{"compound": "orthorhombic Na3HF2", "space_group": "No. 71", "method": "r2SCAN+D3(BJ)-ATM", "lowest optical phonon at the zone centre (negative if imaginary) [cm⁻¹]": 161.4, "mean electronic relative permittivity": 2.092, "long-wavelength refractive index (mean over directions)": 1.446}
{"compound": "Ba2TcH7", "space_group": "Cm", "system": "+4.5% shear strain between [001] and [010]", "method": "HSE06", "remark": "doubtful: the cell may not be fully relaxed", "lowest optical phonon at the zone centre (negative if imaginary) [cm⁻¹]": 48.24}
{"compound": "V2MoCr", "space_group": "Fm-3m", "system": "+1.5% uniaxial strain along [110], other dimensions held", "method": "PBEsol", "lowest optical phonon at the zone centre (negative if imaginary) [cm⁻¹]": 234.7}
{"compound": "rhombohedral Cs3PS3", "space_group": "No. 160", "system": "+0.75% uniaxial strain parallel to [1-100]", "method": "PBEsol", "lowest optical phonon at the zone centre (negative if imaginary) [cm⁻¹]": 41.18, "mean electronic relative permittivity": 4.171, "long-wavelength refractive index (mean over directions)": 2.042}
{"compound": "NiAs-type ScTe", "space_group": "P63/mmc", "system": "+2% uniaxial strain along [1-100]", "method": "r2SCAN", "lowest optical phonon at the zone centre (negative if imaginary) [cm⁻¹]": 118.3}
{"compound": "TlInS", "space_group": "Cmcm", "system": "-1.6% biaxial strain in the (001) plane", "method": "PET-OMAD-S (machine-learned potential)", "lowest optical phonon at the zone centre (negative if imaginary) [cm⁻¹]": 23.48}
{"compound": "Ba2SrAs2", "space_group": "P-3m1", "method": "AM05", "lowest optical phonon at the zone centre (negative if imaginary) [cm⁻¹]": 70.08}
{"compound": "monoclinic CaSnC4N4S4", "space_group": "No. 5", "method": "HSE06", "lowest optical phonon at the zone centre (negative if imaginary) [cm⁻¹]": -32.41}